Simulation summary

Task: estimate the r²SCAN result for the (001) surface of HoPdAs (Pnma) (ending in Pd over As).
Answer: outward shift δz of outer Pd atoms with respect to mid-slab -0.27 Å

Task: estimate the r²SCAN with HSE06 band edges result for V_O in Tm₄O₄(BO₃)Cl (No. 14) (on the 4e position, fractional coordinates 0.08, 0.62, 0.59) (remark: further charges may be stable; 4f levels left out).
Answer: (+1/+2) defect level above the top of the valence band 3.99 eV, (+1/+2) defect level below the bottom of the conduction band 2.55 eV, (0/+1) defect level above the top of the valence band 4.54 eV, (0/+1) defect level below the bottom of the conduction band 1.99 eV, (-1/0) defect level above the top of the valence band 5.77 eV and (-1/0) defect level below the bottom of the conduction band 0.76 eV

Task: estimate the r²SCAN with HSE06 band edges result for Mn_Mg in clinopyroxene CaMgSi₂O₆ (under the most favorable growth conditions for the defect).
Answer: E_form (EF at midgap) -0.03 eV

Q: What does HSE give for the (010) ZnBeSe₂ surface (No. 8) (outermost layer ZnBeSe₂, subsurface ZnBeSe₂, from the bulk band edges)?
A: The E_vac − E_VBM is 6.2 eV.

Task: estimate the r²SCAN+rVV10 result for the (011̄) CuSb₆O₈(SO₄)₂ surface (No. 2) (outermost layer O, subsurface OS, from the bulk band edges).
Answer: CBM depth below vacuum 5.8 eV

Q: What does r²SCAN+rVV10 with HSE06 band edges give for C on Bi's site in CaMg2Bi2 (P-3m1) (in the growth that favours it most)?
A: The E_form (EF at midgap) is 2.06 eV.

Task: estimate the r²SCAN result for the (010) Cu₂InSeS₂ surface (No. 9) (outermost layer CuS, subsurface InSe).
Answer: E_vac − EF 5.6 eV

Q: What does r²SCAN with HSE06 band edges give for Kᵢ in beta-K₂CO₃ (remark: further charges may be stable)?
A: The N_unpaired (q = +1) is 0.00 and the N_unpaired (q = 0) is 1.